First-principles data

When Y2B3C2 (space group Cmmm) (r2SCAN structure, axes a < c < b) is calculated with PBEsol + Boltzmann transport with a constant mean free path (remark: the same calculation in r2SCAN missed its lab check), the Hall carrier density at 295 K from the absolute value of the average Hall coefficient is 10.4 ×10²² cm⁻³ and the μH(295 K) per nm of mean free path is 0.457 cm² V⁻¹ s⁻¹.